Simulation summary

| Crystal | Symmetry | System | Functional | Remark | Result |
|---|---|---|---|---|---|
| Mo substituting for Co at the Σ11 (113)[1-10] symmetric tilt grain boundary in fluorite CoSi2 | - | one solute atom per 0.94 nm² | r2SCAN | not checked against measurements | segregation energy from its most stable form, off the lattice sites beside an empty Co site, in bulk CoSi2 (negative if bound) (most stable site) -1.75 eV |
| dissociation of adsorbed CH3CH2I into adsorbed CH2CH2I and H on Ir(111) at an EtCp precoverage of 1.9 nm⁻² | - | simulation cell of 1.61 nm² in the surface plane | harmonic transition-state theory on r²SCAN+rVV10//rev-vdW-DF2 | the same calculation in rev-vdW-DF2 missed its lab check on clean surfaces' barriers; further bonds break past the saddle | log10 of the forward rate coefficient in s⁻¹ at 200 °C 10.8; log10 of the forward rate coefficient in s⁻¹ at 300 °C 11.2; log10 of the forward rate coefficient in s⁻¹ at 400 °C 11.5; log10 of the reverse rate constant in s⁻¹ at 300 °C, per site at unit coverages 10.6 |
| 4H-CSi | - | arsenic at the silicon position paired with scandium at the silicon position, 4H polytype, charge +1, spin 1/2, on the hexagonal site of Si and the quasi-cubic site of Si, about Cs symmetry, nucleus: C with 3 Si at 1.86 to 1.88 Å and 1 Sc at 2.16 Å, with the most spin | HSE06 | - | smallest-magnitude principal value of the ¹³C hyperfine tensor 8.28 MHz; intermediate-magnitude principal value of the ¹³C hyperfine tensor 8.35 MHz; largest-magnitude principal value of the ¹³C hyperfine tensor 172 MHz; part of the ¹³C hyperfine constant a_iso due to core-electron spin polarization -62.9 MHz |
| AlN | - | hydrogen interstitial paired with a native nitrogen interstitial, charge +1, C1 symmetry, local vibrational mode: the highest of 4, mainly a stretch of N-H | r2SCAN | - | H→D isotope shift of the defect's harmonic vibrational frequency -858.7 cm-1; harmonic H/D frequency ratio with the defect's H replaced by D 1.371; Δω_harm (¹⁴N → ¹⁵N at the defect N) -6.4 cm-1 |
| wurtzite GaN | P63mc | Zn on Ga's site next to interstitial Be, charge +1, atom: Be with 3 N at 1.65 to 1.75 Å, 1 Zn at 2.23 Å and 4 Ga at 2.27 to 2.61 Å, part of the defect | r2SCAN | - | Be Bader charge q (ground state) 1.68 e |
| amorphous In2O3 | - | In atom (bonded to 6 O at 2.18 to 2.30 Å), undefected host, quenched structure no. 6 | r²SCAN with semicore states | such values missed their lab check, which had only other elements; a learned potential made the glass | ¹¹⁵In nuclear quadrupole coupling constant (C_Q) 135 MHz |
| entrance-channel complex of the gas-phase Pt(CH3)2(CO)2 + CH3 → Pt(CH2)(CH3)(CO)2 + CH4 abstraction | - | 2S+1 = 2 | ωB97X-D3(BJ) | - | r(C–H) of the scissile bond 1.10 angstrom; carbon-hydrogen bond order from Mayer analysis for the bond that the reaction breaks 0.95; C–H distance (bond formed in the reaction) 2.88 angstrom; MBO of the C–H bond that forms in the reaction 0.00 |
| AsGa | - | antisite gallium on the arsenic sublattice paired with sulfur at the arsenic position, charge +1, spin 1, about Cs symmetry, nucleus: Ga with 3 As at 2.43 to 2.47 Å and 1 Ga at 2.52 Å, 2.52 Å from the atom with the most spin, mean of 2 alike | HSE06 | the ground state is unsure; the isotropic part lacks core polarization | principal value of A(⁶⁹Ga) closest to zero 103 MHz; gallium-69 hyperfine parameter along the principal axis of second-strongest coupling 104 MHz; principal value of A(⁶⁹Ga) with the greatest magnitude 195 MHz |
| Si–Si bond cleavage in the silicon cluster model SiH(OH)2-SiH3 by HF and H3O⁺ in aqueous solution | - | microsolvated by 3 additional H2O, c(preassociated etchant) = 1 mol/L, associative path | LC-ωPBE-D3(BJ)/SMD//B3LYP-D4 | this method missed its lab check; the change with temperature is unreliable | log10 k (Eyring, per bond, k in s⁻¹, 80 °C, 1 M preassociated etchant) -6.5 |
| polar orthorhombic (Pca21) Hf0.5Zr0.5O2 with Sr on 6.25% of the cation sites and Ta on 12.5% of the cation sites | - | stress-free, one quasi-random Hf13Zr13Ta4Sr2O64 cell, uniform polarization reversal with oxygen crossing the cation planes, through Pbcm | r²SCAN+rVV10 | - | mean anion travel with respect to the cation sublattice 0.766 angstrom; effective charge of an anion over its travel -2.01 e |
| gallium zinc oxide (amorphous, 1 Ga per 1 Zn) | - | Zn atom (neighbours O at 1.95, 1.96, 2.00 and 2.05 Å; nearest metal Zn at 3.04 Å), undefected host, quenched structure no. 5 | HSE06 ΔSCF on r²SCAN geometries | not checked against measurements; a learned potential made the glass | Zn 2p core-level binding energy shift relative to the Zn average in the defect-free film -0.12 eV |
| N replacing O near the interface of an amorphous HfO2 layer on amorphous In3GaZn2O8 | - | distance to interface 1 = 0.5 Å, in a-In3GaZn2O8, nearest neighbors 1 × Ga, 1 × Hf, 1 × Zn | HSE06 | one site in one model; shallow levels aren't counted; includes a wider rearrangement of the stack; a more oxidized form may be more stable | stable charge state at the a-In3GaZn2O8 VBM 5 e; defect charge state with the Fermi level at the conduction band edge of amorphous In3GaZn2O8 -1 e |